Zn2In2S5 (R3m)
functional: r2SCAN+rVV10
atomisation energy per atom: 3.45 eV per atom

NiNb2O6 (Pbcn)
functional: HSE06+D3
remark: D3 may have made this false
net magnetic moment μ: 0.22 μ_B/atom